When GeSiO$_4$ (C2, monoclinic) is calculated with PBE, the theoretical energy gap is 4.60 eV.